First-principles data

NbAl₆ (C2/m), -0.8% [001] uniaxial strain / r2SCAN+SOC / N(E) within ~0.2 eV of EF 0.461 states/eV per atom
rock-salt SnSb (Fm-3m) / PBEsol+D3(BJ) / N(E) within ~0.2 eV of EF 0.411 states/eV per atom / average band velocity magnitude at EF 14.12 10⁵ m/s
La₂CoCuSi₄ (Amm2) / r2SCAN / N(E) within ~0.2 eV of EF 0.421 states/eV per atom
Sr₂RuPdZn (Imm2) / SOGGA11 / N(E) within ~0.2 eV of EF 0.790 states/eV per atom
Co₅WSi₄ (P4/mmm) / PBEsol+SOC / N(E) within ~0.2 eV of EF 0.763 states/eV per atom / largest local spin magnetic moment μ_spin 0.596 Bohr magnetons / maximum absolute site-resolved orbital moment m_orb 0.024 Bohr magnetons
Ti₃MnPd₄ (P4/mmm) / LDA / N(E) within ~0.2 eV of EF 0.628 states/eV per atom
B₂Al₂NP₃ (P3m1), -0.5% [112̄0] uniaxial strain / r2SCAN / N(E) within ~0.2 eV of EF 0.049 states/eV per atom / ΔE vs. the undeformed cell 0.316 meV atom⁻¹ / longitudinal stress in uniaxial tension (+) or compression (−) -1.266 GPa
Nb₂VNi (Ama2), +1.6% [010] uniaxial strain / OFR2 / N(E) within ~0.2 eV of EF 1.349 states/eV per atom
Au₅GaP (P4/mmm) / PBEsol+SOC / N(E) within ~0.2 eV of EF 0.350 states/eV per atom
Ti₄MoAl₃ (P4/mmm) / r2SCAN-L / N(E) within ~0.2 eV of EF 0.725 states/eV per atom
Mg₃AuAg₂ (P4/mmm) / PBEsol / N(E) within ~0.2 eV of EF 0.289 states/eV per atom
Ru₂Sb₃ (R3̄c) / HSE12 / N(E) within ~0.2 eV of EF 0.442 states/eV per atom